{"compound": "Y2O3", "space_group": "P-3m1, No. 164", "system": "on the lattice of La2O3", "experimental value": "unstrained Y2O3 (Ia-3): band gap = 5.6 eV (approximate value)", "method": "HSE06@PBE", "calculated minimum direct band gap [eV]": 5.145}
{"compound": "In2AuSn", "space_group": "P3m1, No. 156", "method": "SCAN", "remark": "doubtful", "average Fermi velocity [10⁵ m/s]": 9.078}